Calculated properties

compound; symmetry; functional; result
Ca₃MoN₄; Pmn2₁, No. 31; r2SCAN meta-GGA; "hole effective mass along c 3.1 m_0; mh* (∥ a) 3.6 m_0; hole effective mass along the b axis 5.7 m_0"
SrPdScSe₃; Cmcm, No. 63; r2SCAN meta-GGA; "n(Pd 4d) per atom summed over filled states 9.2; centre of gravity of the occupied Pd 4d states with respect to the Fermi energy -2.59 eV; n(Sc 3d) per atom summed over filled states 1.7; n(Se 4p) per atom summed over filled states 4.9; centre of gravity of the occupied Se 4p states with respect to the Fermi energy -2.96 eV"
CeNiB₄; I4/mmm, No. 139; r2SCAN meta-GGA; "real permittivity ε′ at 633 nm -1.0; imaginary permittivity ε″ at 633 nm 17"
Zr2Pd4In3; P-3m1; r2SCAN meta-GGA; "n(In 5p) per atom summed over filled states 2.3; centre of gravity of the occupied In 5p states with respect to the Fermi energy -3.28 eV"